HSE06 run on Cd4BeTe5 (I-4), (210) surface, ending in Te over Cd4BeTe3, from the bulk band edges finished: electron affinity = 3.75 eV
HSE06 run on monoclinic nickel ultraphosphate (NiP4O11) (P21/c), (100) slab, terminated by O over P, from the bulk band edges finished: ionization potential (IP) = 9.58 eV
r²SCAN+rVV10 run on herzenbergite (tin monosulfide), (100) slab, terminated by Sn over S finished: change in distance of the outermost Sn atoms from the slab midplane on relaxation = -0.03 angstrom
r2SCAN run on hexagonal La3CoGaS7 (P63), (10-10) slab, terminated by a half-occupied layer of Co over S, S, LaS, LaS, GaS, La, S, S, S, S, La, GaS, LaS, LaS, S, S and 2 Co finished: ESS − EV (filled surface states) = 0.34 eV, direction-averaged surface stress (tensile positive) = -0.1 N/m
r²SCAN+rVV10 run on orthorhombic Bi3GeS6 (Cmc21), (010) slab, terminated by Bi (out of 3 Bi) over 2 S and, on the other side, terminated by S over 2 Bi (out of 3 Bi) and Ge finished: mean specific surface energy = 0.39 J/m2, average isotropic surface stress (positive = tensile) = 0.3 N/m
r2SCAN run on La4RuAu3 (Pm), (100) surface, ending in half a plane of LaAu over La finished: work function φ = 2.90 eV
HSE06 run on tetragonal Li5TlO4 (P42/nmc), Tl(Li), Wyckoff position 8f (0.12, 0.88, 0.25) (remark: further charges may be stable) finished: ε(2+/+) − Ev = 2.22 eV, Ec − ε(2+/+) = 1.09 eV, ε(+/0) − Ev = 2.40 eV, Ec − ε(+/0) = 0.90 eV
HSE06 run on triclinic C7H5LaO7S (P-1), (100) slab, terminated by H (out of 4 H) over H, O, O, O, C, 3 H (out of 4 H) and LaO, from the bulk band edges finished: electron affinity = 2.57 eV
r²SCAN+rVV10 with HSE06 band edges run on tetragonal lithium aluminum telluride (LiAlTe2) (I-42d), Vac(Te) finished: ZPL energy for electron capture by the +2 charge state = 1.95 eV, relaxation energy for electron capture in charge state +2 = 0.68 eV, mean energy of the phonons coupled to electron capture by a center of charge +2 = 12 meV, Huang–Rhys factor S (lower bound, electron capture, q = +2) = 59.2, classical electron capture barrier for charge state +2 = 0.59 eV, luminescence band maximum for radiative capture of an electron by the defect with charge +2 = 1.27 eV
r²SCAN+rVV10 run on BaMnSb2 (I4/mmm), (105) surface, ending in Mn over BaSb finished: work function φ = 3.05 eV
r²SCAN+rVV10 run on orthorhombic scandium oxychloride (ScOCl) (Pmmn) finished: atomic volume = 18.4 Å3/atom
r²SCAN+rVV10 with HSE06 band edges run on orthorhombic ScInS3 (Cmc21), F(S), Wyckoff 4a (0, 0.06, 0.75), at the chemical potential limit that most favors the defect finished: E_form (EF at midgap) = 1.20 eV
DD-RSH-CAM run on rhombohedral tin disulfide (SnS2) (R-3m), F(S), 6c position, (x, y, z) = (0, 0, 0.14) (remark: further charges may be stable) finished: ε(+/0) − Ev = 2.21 eV, Ec − ε(+/0) = 0.44 eV, ε(0/-) − Ev = 2.53 eV, Ec − ε(0/-) = 0.12 eV
PBE0 run on cubic yttrium oxide, Hf(Y)-Hf(Y) complex finished: pair binding energy for Hf(Y)^• + Hf(Y)^• → (Hf(Y)–Hf(Y))^•• (energy cost of separating the pair) = -0.31 eV, pair binding energy for Hf(Y)^× + Hf(Y)^• → (Hf(Y)–Hf(Y))^• (energy cost of separating the pair) = -0.03 eV, pair binding energy for Hf(Y)^× + Hf(Y)^× → (Hf(Y)–Hf(Y))^× (energy cost of separating the pair) = 0.13 eV, pair binding energy for Hf(Y)′ + Hf(Y)^× → (Hf(Y)–Hf(Y))′ (energy cost of separating the pair) = 0.26 eV
r2SCAN run on Y0.25Sc0.75VO4 (I41/amd), chemically disordered alloy finished: E_mix = 5.8 meV atom⁻¹, interaction parameter Ω = 0.186 eV per shared site, crystal density = 3.90 g/cm3, excess volume over the linear Vegard interpolation between end members = 0.1 %
r2SCAN run on BaSrLaBiO6 (P-1), (1-12) surface, ending in O over 2 O and O, from the bulk band edges finished: electron affinity = 3.16 eV
HSE06 run on Al2GeO4F2 (Pnma), (110) surface, ending in half a plane of O over Al, O, O, GeF2, AlO, AlO, GeF2, O, O, Al and 2 O, from the bulk band edges finished: ionization potential (IP) = 9.21 eV
r²SCAN with HSE06 band edges run on orthorhombic AgCu2PS4 (Pmn21), H(i) finished: PL band width W(300 K) for hole capture by the 0 state = 0.39 eV
r2SCAN run on tetragonal AlTiN2 (P4/mmm), (110) slab, terminated by AlTiN2 over AlTiN2 finished: surface energy σ = 1.42 J/m2
r²SCAN with HSE06 band edges run on triclinic ordered In0.5Ga1.5O3 (P-1), N(O), most favourable growth environment for this defect, position 2i, (x, y, z) = (0.46, 0.35, 0.93) finished: E_form (EF at midgap) = 2.89 eV
r²SCAN+rVV10 run on triclinic RhBi2 (P-1) finished: calculated 1L band gap = 0.00 eV
r²SCAN with HSE06 band edges run on perovskite lanthanum indate, Vac(La) (remark: further charges may be stable) finished: ZPL energy for electron capture by the -2 charge state = 2.65 eV, relaxation energy for electron capture in charge state -2 = 0.96 eV, mean energy of the phonons coupled to electron capture by a center of charge -2 = 43 meV, Huang–Rhys factor S (lower bound, electron capture, q = -2) = 22.3, classical electron capture barrier for charge state -2 = 0.75 eV, luminescence band maximum for radiative capture of an electron by the defect with charge -2 = 1.69 eV
r²SCAN with HSE06 band edges run on CdBeS2 (Pna21), N on S's site, site 4a at 0.05 0.6 0.66, in the growth that favours it most finished: E_form at the VBM (q = +1) = 2.46 eV, E_form at the VBM (q = 0) = 3.01 eV, E_form at the VBM (q = -1) = 3.71 eV
r2SCAN run on garnet YAG, migration of the cobalt interstitial, net charge 0, unpaired electrons: 1 finished: 3D migration energy barrier Em = 0.33 eV
r2SCAN run on Mg0.357Cd0.643SiAs2 (I-42d), chemically disordered alloy finished: E_mix = -0.6 meV atom⁻¹, interaction parameter Ω = -0.011 eV per shared site, crystal density = 4.53 g/cm3, excess volume over the linear Vegard interpolation between end members = 0.0 %
r²SCAN+rVV10 with HSE06 band edges run on tetragonal ordered Mg0.5Hg0.5Se (P-4m2), Vac(Hg), in the growth limit that most favours this defect (remark: further charges may be stable) finished: E_form (EF at midgap) = 1.83 eV
r2SCAN run on thiospinel CuTi2S4 (Fd-3m), (111) surface, ending in half a plane of Ti over Cu finished: surface energy σ = 0.81 J/m2
r²SCAN with HSE06 band edges run on monoclinic YCuSe2 (P2/m), Fe(Cu) finished: 0–0 transition energy for hole capture starting from charge state 0 = 0.90 eV, Franck–Condon shift for hole capture at charge 0 = 0.30 eV, average phonon energy for hole capture in charge state 0 = 22 meV, lower-bound Huang-Rhys factor for capture of a hole by the defect with charge 0 = 13.6, classical activation barrier to radiationless hole capture at a centre of charge 0 = 0.29 eV, peak emission energy Eem for hole capture at charge 0 (if radiative) = 0.59 eV
r2SCAN run on monoclinic Sr3Ge2N2 (P21/m), (001) slab, terminated by Sr (out of SrGe) over N, Ge (out of SrGe) and Sr finished: surface energy σ = 1.18 J/m2
r2SCAN run on MgAl1.5Rh0.5O4 (Fd-3m), random alloy finished: atomic volume = 9.8 Å3/atom
r2SCAN run on monoclinic MnTiVSe2S2 (Cm), (010) slab, terminated by MnTiVSe2S2 over MnTiVSe2S2 finished: surface energy σ = 0.71 J/m2
r²SCAN+rVV10 on a learned potential's paths run on alpha-bismuth selenide, bismuth diffusion via vacancies, ion charge: 3, path: the easiest that leads in all three directions finished: migration barrier Em for 3D percolation = 1.88 eV